compound; space group; case; functional; remark; result
AlPdPt6; P4/mmm, no. 123; neutral Pt-on-Al antisite (PtAl), 32-atom supercell; MS-B86bl; -; density of electronic states g(E) within roughly 0.4 eV on either side of the Fermi level 0.994 states/eV per atom
SnGa3Rh4Sr2; P-4m2, no. 115; neutral Sn-on-Ga antisite (SnGa) (4-fold site), 30-atom supercell, elemental reference states; HSE; doubtful: it includes the strain energy of another functional's geometry; energy of formation 0.1 eV
Rb3NiO2; -; (100) film, about 9 Å thick, with Na for the outermost Rb; r²SCAN; -; net spin moment 0.2 μB per atom
Co7Nb3Ti3; R3m, no. 160; neutral Co-on-Ti antisite (CoTi) (site 2 of 3), 52-atom supercell; r²SCAN; doubtful; "mean outward relaxation of the nearest neighbours around the defect -0.042 angstrom; maximum atomic displacement in the host lattice 0.208 angstrom"
La3B4; Immm, no. 71; (100) slab, 7.9 Å thick film; r²SCAN; -; work function 2.4 eV
Ce4S5O3; P-43m, no. 215; -; mTASK; -; harmonic mean of the directional hole effective masses 0.916 mₑ
InCdSbS; R3m, no. 160; (11-20) slab, 8.8 Å thick film; PBEsol+D3(BJ); -; theoretical lowest direct bandgap 1.302 eV
Cr3Ni5; Cmmm; -; r²SCAN; doubtful; "density of electronic states g(E) within roughly 0.4 eV on either side of the Fermi level 1.052 states/eV per atom; spin polarisation near the Fermi level 20.10 %; highest spin magnetic moment among all atomic sites 2.667 Bohr magnetons"
AlGaMgSe2Te2; C2, no. 5; -; HSE; -; "GH 18.66 GPa; polycrystalline Young's modulus (Hill) 47.41 GPa; Poisson's ratio from the Hill-averaged bulk and shear moduli 0.270; longitudinal wave velocity of the polycrystalline aggregate 3.681 km s⁻¹; aggregate shear-wave velocity VS 2.066 km s⁻¹; θD from the mean sound velocity 222.8 K"
In3Rh2Ti3; P-62m, no. 189; Hf-for-Ti substitution (HfTi), 1 out of 9; r2SCAN+D3(BJ); -; density of electronic states g(E) within roughly 0.4 eV on either side of the Fermi level 0.559 states/eV per atom
ScOsGe; P-62m; (10-10) surface, 18.0 Å film; HSEsol; -; theoretical band gap 0.0 eV
WTa4; I4/m, no. 87; (100) slab, 7.3 Å thick film; PET-OMat-S (machine-learned potential); -; γ_surf 2.8 J/m^2
FeB2O4; C2/c, no. 15; neutral B-on-Fe antisite (BFe), 28-atom supercell; r²SCAN; not the ground state; "theoretical widest band gap in the vicinity of the Fermi level 0.833 eV; theoretical gap between the highest occupied and lowest unoccupied levels 0.833 eV"
delta1-MoN; -; Na-for-Mo substitution (NaMo), 1 out of 27; r²SCAN; -; density of electronic states g(E) within roughly 0.4 eV on either side of the Fermi level 0.501 states/eV per atom
Rh9Nb2Sc; P4/mmm, no. 123; neutral Nb-on-Rh antisite (NbRh) (site 4 of 4), 48-atom supercell, elemental reference states; GGA-PBEsol; -; energy of formation 0.5 eV
CdPb2SeTe2; P-3m1, no. 164; neutral Cd-on-Pb antisite (CdPb), 24-atom supercell; M05-2X; -; "theoretical widest band gap in the vicinity of the Fermi level 2.784 eV; theoretical gap between the highest occupied and lowest unoccupied levels 2.784 eV"